DFT results

1. amorphous InGaZnO4, Ga atom (neighbours O at 1.83, 1.84 and 1.84 Å; H at 1.71 Å; nearest metal Ga at 3.06 Å; 1.71 Å from the defect) at an O vacancy holding two H (charge +2; as one H on metal and a hydroxyl; the missing O was bonded to 2 Ga and 1 Zn; nearest metals Ga at 1.8 Å, Ga at 1.9 Å, Zn at 2.5 Å, Zn at 3.9 Å and Ga at 3.9 Å): r2SCAN ΔSCF (remark: not checked against measurements; a learned potential made the glass; without the cell's charged background, about 0.2 eV higher per unit of positive charge) Ga 2p XPS binding energy shift vs. the mean over Ga atoms in the defect-free film 0.70 eV